Formula & Space group & Functional & Bulk modulus [GPa] \\
\hline
CaV2Al20 & Fd-3m & DFT (r2SCAN) & 97 \\
Sr8As5S & I-4, tetragonal & r2SCAN+rVV10 & 42 \\
double perovskite LiSm2OsO6 & - & DFT (r2SCAN) & 132 \\
MgMo3S4 & P-1 & DFT (r2SCAN) & 93 \\
HfFeRuGe & F-43m, cubic & DFT (r2SCAN) & 220 \\
Tl2ReCl6 & Fm-3m, cubic & r2SCAN+rVV10 & 24 \\
Ag4HgSi2S7 & Cc, monoclinic & DFT (r2SCAN) & 53 \\
Cu3Ti2Ta2O12 & C2/m & DFT (r2SCAN) & 233 \\
BiPd2Se3 & P-3m1, trigonal & DFT (r2SCAN) & 58 \\
Zr2Pd2Ag & P4/mbm, tetragonal & DFT (r2SCAN) & 138 \\
Al2Si4O10(O2) & P-1 & r2SCAN+rVV10 & 56 \\
SrFeP & P4/nmm, tetragonal & r2SCAN+rVV10 & 39 \\
Cs2Zr(BO3)2 & R-3m, rhombohedral & r2SCAN+rVV10 & 60 \\
Rb3Cr(O2)4 & I-42m, tetragonal & DFT (r2SCAN) & 36 \\
ZrSe & Pnma, orthorhombic & DFT (r2SCAN) & 112 \\
Mg2Au2Sb & P4/mbm, tetragonal & DFT (r2SCAN) & 80 \\